Computed values

[HSE06 at r2SCAN's lattice] HfSiO4 (I41/amd), Si on Hf's site next to a vacancy of O, charge -2, C1 symmetry: ⟨d(Si–O)⟩ over 2 O neighbors of the defect Si = 1.891 angstrom
[HSE06 at r2SCAN's lattice] rhombohedral LaAlO3 (R-3c), Mg on Al's site next to Si on Al's site, charge 0, C1 symmetry: ⟨d(Si–O)⟩ over 2 O neighbors of the defect Si = 1.775 angstrom